DFT results

According to r²SCAN+rVV10, the reaction [C3H3N2]* + Ru(tmm)(CO)3 → [C3H3N2]Ru(tmm)(CO)2* + CO (Ru(tmm)(CO)3 = tricarbonyl(trimethylenemethane)ruthenium) at a full inhibitor layer of imidazole (bound by imidazole → C3H3N2* + ½ H2; 4.4 per nm²) on bare Ru(0001) (1.57 nm² cell) (remark: a spectator ligand has slipped on or left its metal; an unconfirmed saddle) has a qB(reacting N, TS) from Bader charge analysis of -1.27 e, a qB(reacting Ru, TS) from Bader charge analysis of 0.98 e and a qB(reacting C, TS) from Bader charge analysis of 1.13 e.